{"formula": "ordered PbHf₀.₅Zr₀.₅O₃", "sg": "P4/mmm", "xc": "r2SCAN meta-GGA", "remark": "doubtful", "m_h* (harmonic average over directions) [m_e]": 1.640}
{"formula": "Cu4ICl3", "sg": "P-43m", "xc": "optB88-vdW", "m_h* (harmonic average over directions) [m_e]": 0.678}
{"formula": "GeSi2O6", "sg": "C2", "case": "+0.5% biaxial strain in the (100) plane", "xc": "r2SCAN meta-GGA", "remark": "doubtful", "m_h* (harmonic average over directions) [m_e]": 3.528}
{"formula": "Y₂Si₃O₉", "sg": "P6₃/mcm", "case": "lattice fixed to that of La₂Si₃O₉", "xc": "DFT-LDA", "m_h* (harmonic average over directions) [m_e]": 2.977}
{"formula": "ordered W₀.₅Mo₀.₅Te₂", "sg": "Pmma", "xc": "DFT-LDA", "remark": "doubtful", "m_h* (harmonic average over directions) [m_e]": 1.483}
{"formula": "HfCaO₂S", "sg": "P4/mmm", "xc": "DFT (PBEsol)", "remark": "doubtful", "m_h* (harmonic average over directions) [m_e]": 1.570}
{"formula": "SnZrHf₂O₈", "sg": "P1", "xc": "DFT (PBEsol)", "remark": "doubtful", "m_h* (harmonic average over directions) [m_e]": 2.501}
{"formula": "Zr₂Pb₄Sb₂O₁₃", "sg": "Imm2", "case": "-3.6% uniaxial deformation along [100]", "xc": "r2SCAN meta-GGA", "remark": "doubtful", "m_h* (harmonic average over directions) [m_e]": 1.092, "E_strained − E_unstrained [meV/atom]": 13.04}
{"formula": "AlGa₂As₂Sb", "sg": "Cm", "xc": "PBE+D3", "m_h* (harmonic average over directions) [m_e]": 0.066}
{"formula": "ordered AlP₀.₅As₀.₅", "sg": "R3m", "xc": "mBJ", "m_h* (harmonic average over directions) [m_e]": 0.345}
{"formula": "Na₄H₃F", "sg": "Pm3̄m", "case": "+0.5% uniaxial deformation along [110]", "xc": "DFT (PBEsol)", "remark": "doubtful", "m_h* (harmonic average over directions) [m_e]": 1.398}
{"formula": "Si5GeN8", "sg": "Pm", "case": "-3% biaxial strain in the (001) plane", "xc": "r2SCAN meta-GGA", "remark": "doubtful", "m_h* (harmonic average over directions) [m_e]": 1.354, "E_strained − E_unstrained [meV/atom]": 30.42}
{"formula": "GeSc₂Te₄", "sg": "I4̄m2", "xc": "r2SCAN meta-GGA", "remark": "doubtful", "m_h* (harmonic average over directions) [m_e]": 0.421}
{"formula": "ZrGe₃O₈", "sg": "C222", "case": "+1% (001) biaxial strain", "xc": "DFT (PBE)", "m_h* (harmonic average over directions) [m_e]": 3.068, "E_strained − E_unstrained [meV/atom]": 1.425, "mean in-plane stress σ_∥ (positive = tensile) [GPa]": 2.163}
{"formula": "Sc₂LuLaO₆", "sg": "I4̄2m", "xc": "DFT (PBE)", "remark": "doubtful", "m_h* (harmonic average over directions) [m_e]": 1.013}
{"formula": "NbBiBa₂O₆", "sg": "Amm2", "xc": "DFT (PBEsol)", "remark": "doubtful", "m_h* (harmonic average over directions) [m_e]": 0.310}
{"formula": "aluminium antimonide (AlSb)", "sg": "F4̄3m", "case": "+1.2% (111) biaxial strain", "xc": "DFT (PBEsol)", "m_h* (harmonic average over directions) [m_e]": 0.168, "E_strained − E_unstrained [meV/atom]": 2.910, "mean in-plane stress σ_∥ (positive = tensile) [GPa]": 1.335, "experiment": "unstrained AlSb (F-43m): hole mass = 0.4 m_e (mean value)"}
{"formula": "TaPV₂O₁₀", "sg": "Pm", "xc": "DFT (PBE)", "m_h* (harmonic average over directions) [m_e]": 4.416}
{"formula": "SnC7", "sg": "P-43m", "xc": "PBE+D3(BJ)", "m_h* (harmonic average over directions) [m_e]": 0.370}
{"formula": "PbHfGeSiO₈", "sg": "P2", "xc": "DFT (PBEsol)", "remark": "doubtful", "m_h* (harmonic average over directions) [m_e]": 1.167}
{"formula": "Mn2SSe", "sg": "C2/m", "case": "+1.6% uniaxial strain along [001]", "xc": "mBJ", "m_h* (harmonic average over directions) [m_e]": 0.326, "maximum site-projected spin moment [Bohr magnetons]": 4.243}
{"formula": "ordered Ba₀.₅Sr₀.₅HfO₃", "sg": "P4/mmm", "xc": "DFT (PBEsol)", "remark": "doubtful", "m_h* (harmonic average over directions) [m_e]": 1.214}
{"formula": "Sn₂LaKO₆", "sg": "Amm2", "case": "+2% (010) biaxial strain", "xc": "r2SCAN meta-GGA", "remark": "doubtful", "m_h* (harmonic average over directions) [m_e]": 1.808}
{"formula": "TiZrN₂O", "sg": "Cm", "case": "under 5 GPa", "xc": "DFT (PBE)", "m_h* (harmonic average over directions) [m_e]": 0.858}